{"formula": "FeS", "sg": "Cmme", "xc": "r2SCAN+rVV10 shifted to the HSE06 gap", "computed blueshift of the absorption onset from the bandgap [eV]": 0.22, "lowest photon energy with direct absorption coefficient α_dir ≥ 10 μm⁻¹ [eV]": 2.85, "α_dir(589 nm) [per μm]": 0.00, "maximum theoretical PV efficiency for a 0.5-micrometer-thick absorber (direct absorption only) [%]": 15.6}
{"formula": "Mg2Co3CrS8", "sg": "R-3m", "xc": "r2SCAN with spin–orbit coupling", "chromium orbital moment m_orb for S ∥ c [μ_B]": -0.015, "chromium orbital moment m_orb for S ∥ a [μ_B]": -0.015}
{"formula": "PtTeS on PtTe2", "xc": "r2SCAN+rVV10 with HSE06 band edges", "remark": "unreliable, as it has next to no gap; this method failed a lab check: barrier for holes", "valence band offset (PtTe₂ relative to PtTeS) [eV]": 1.146}
{"formula": "HgCs₂SeBr₆", "sg": "I4/mmm", "xc": "r2SCAN+rVV10 shifted to the HSE06 gap", "α_dir(589 nm) [per μm]": 14}
{"formula": "Nb₂TiZnO₈", "sg": "P2", "xc": "r²SCAN", "rms vibrational amplitude of zinc along a single axis at T = 0 K [Å]": 0.045, "rms vibrational amplitude of titanium along a single axis at T = 0 K [Å]": 0.041, "rms vibrational amplitude of niobium along a single axis at T = 0 K [Å]": 0.034, "rms vibrational amplitude of oxygen along a single axis at T = 0 K [Å]": 0.055}
{"formula": "wurtz-stannite CCdTS", "case": "Co-for-Sn substitution", "xc": "HSE06", "(-/2-) charge transition level above the VBM [eV]": 0.46, "(-/2-) charge transition level below the CBM [eV]": 0.67}
{"formula": "AlZn₂Ir₂NiHf₃", "sg": "Amm2", "xc": "r²SCAN", "V_zz at the Ir nucleus [×10²¹ V/m²]": 31.6, "Ir quadrupolar asymmetry parameter η_Q": 0.10}
{"formula": "Rh₅Fe₂V", "sg": "Pbam", "xc": "r2SCAN with spin–orbit coupling", "iron orbital moment m_orb for S ∥ c [μ_B]": 0.063, "iron orbital moment m_orb for S ∥ a [μ_B]": 0.059}
{"formula": "Al₂ZnCu₄Fe", "sg": "P4/mmm", "xc": "r²SCAN", "universal anisotropy index (5G_V/G_R + K_V/K_R − 6)": 6.3}
{"formula": "Sc3PtGa3", "sg": "C2/m", "xc": "r²SCAN", "V_zz at the Pt nucleus [×10²¹ V/m²]": 20.3, "Pt quadrupolar asymmetry parameter η_Q": 0.17}
{"formula": "Rh₂MnK₂S₆", "sg": "C2/m", "xc": "r2SCAN with spin–orbit coupling", "m_orb(Mn) for M ∥ [0.40 0.40 1] [μ_B]": 0.001, "m_orb(Mn) for M ∥ [−0.11 1 −0.88] [μ_B]": 0.004}
{"formula": "GaZn₂AuCa", "sg": "Imm2", "case": "Au-197 Mossbauer data", "xc": "r²SCAN", "quadrupole splitting ΔE_Q of Au [mm/s]": -1.21, "V_zz at the Au nucleus [×10²¹ V/m²]": -10.5, "Au quadrupolar asymmetry parameter η_Q": 0.71}
{"formula": "PtFe₂Mo", "sg": "I4̄m2", "xc": "r²SCAN", "V_zz at the Mo nucleus [×10²¹ V/m²]": 0.95, "Mo quadrupolar coupling magnitude [MHz]": 0.506, "frequency of the uppermost Mo NQR line [MHz]": 0.152, "V_zz at the Pt nucleus [×10²¹ V/m²]": -7.18, "Pt quadrupolar asymmetry parameter η_Q": 0.00}
{"formula": "AuBa₂P₃", "sg": "Fmmm", "xc": "r2SCAN+rVV10", "V_zz at the Au nucleus [×10²¹ V/m²]": -40.3, "Au quadrupolar asymmetry parameter η_Q": 0.80, "Au quadrupolar coupling magnitude [MHz]": 532, "frequency of the uppermost Au NQR line [MHz]": 293}
{"formula": "Co3Pt", "sg": "Pmmn", "xc": "r2SCAN with spin–orbit coupling", "Pt orbital moment for magnetization along the b axis [μ_B]": 0.100}
{"formula": "a-InGaZnO₄", "case": "Cu-for-Ga substitution, mean across sites", "xc": "HSE06", "remark": "this method failed its lab check; a learned potential made the glass; often metastable", "(-/2-) charge transition level above the VBM [eV]": 3.37, "(-/2-) charge transition level below the CBM [eV]": -0.68}
{"formula": "IrLaSi₂", "sg": "Cmcm", "case": "Ir-193 Mossbauer data", "xc": "r²SCAN", "quadrupole splitting ΔE_Q of Ir [mm/s]": 0.69, "V_zz at the Ir nucleus [×10²¹ V/m²]": 3.91, "Ir quadrupolar asymmetry parameter η_Q": 0.96}
{"formula": "GaPtNiMg", "sg": "I4̄m2", "xc": "r²SCAN", "V_zz at the Pt nucleus [×10²¹ V/m²]": 9.99, "Pt quadrupolar asymmetry parameter η_Q": 0.00}
{"formula": "SrAgAs", "sg": "P63/mmc", "xc": "HSE06 with spin–orbit coupling", "S (undoped, τ ∝ 1/DOS, 300 K) [μV K⁻¹]": -501, "S (undoped, τ ∝ 1/DOS, 600 K) [μV K⁻¹]": -287, "S (undoped, τ ∝ 1/DOS, 900 K) [μV K⁻¹]": -202}
{"formula": "HgTlICl₂", "sg": "P2₁/m", "xc": "r2SCAN+rVV10", "V_zz at the Tl nucleus [×10²¹ V/m²]": -4.06, "V_zz at the Hg nucleus [×10²¹ V/m²]": 32.1, "Hg quadrupolar asymmetry parameter η_Q": 0.87, "Hg quadrupolar coupling magnitude [MHz]": 301, "frequency of the uppermost Hg NQR line [MHz]": 168}
{"formula": "BiCdSb", "sg": "P1", "xc": "r2SCAN+rVV10", "stiffness coefficient c56 [GPa]": 0.9}
{"formula": "Pt₁₂FeV₃", "sg": "P4/mmm", "xc": "r2SCAN with spin–orbit coupling", "iron orbital moment m_orb for S ∥ c [μ_B]": 0.075, "iron orbital moment m_orb for S ∥ a [μ_B]": 0.057}
{"formula": "WCrN₂", "sg": "Amm2", "xc": "r2SCAN with spin–orbit coupling", "magnetic anisotropy constant K [MJ/m³]": 1.00, "anisotropy energy E_ani [meV per magnetic atom]": 0.25}
{"formula": "orthorhombic perovskite barium titanium oxide", "case": "H at an interstitial site", "xc": "DD-RSH-CAM", "remark": "further charges may be stable; By its imaginary polar vibration the perfect crystal would distort at 0 K, and these numbers are for the undistorted form", "(+/0) charge transition level below the CBM [eV]": 1.28}
{"formula": "WCu₂O₄", "sg": "P1̄", "case": "T/K = 300", "xc": "r²SCAN", "heat-capacity-weighted anharmonic linewidth-to-frequency ratio in percent": 3.2}
{"formula": "Er on BeTe(001)", "xc": "r²SCAN", "interfacial energy [J/m²]": -1.45}
{"formula": "Sn₃Pd₁₂Mo", "sg": "P4/mmm", "xc": "r2SCAN with spin–orbit coupling", "molybdenum orbital moment m_orb for S ∥ c [μ_B]": -0.014, "molybdenum orbital moment m_orb for S ∥ a [μ_B]": -0.020}
{"formula": "C₁₁H₁₀Cl₂N₂O₄", "sg": "P1̄", "xc": "r2SCAN+rVV10 shifted to the HSE06 gap", "Abbe number V_d": 9.6}
{"formula": "calcite-type vanadium(III) borate", "xc": "r2SCAN0", "E_f [eV per atom]": -2.94}
{"formula": "Ga₄PtRh", "sg": "P4/mmm", "xc": "r²SCAN", "V_zz at the Pt nucleus [×10²¹ V/m²]": -1.16, "Pt quadrupolar asymmetry parameter η_Q": 0.00}
{"formula": "MnAs₃", "sg": "Pnma", "xc": "r²SCAN", "Curie–Weiss θ [K]": 343}
{"formula": "Zn4P6N12Se", "sg": "I-43m", "case": "at 600 K", "xc": "r²SCAN", "lattice contribution to the thermal conductivity with 100 nm grains [W/mK]": 5.0, "heat-capacity-weighted anharmonic linewidth-to-frequency ratio in percent": 1.5}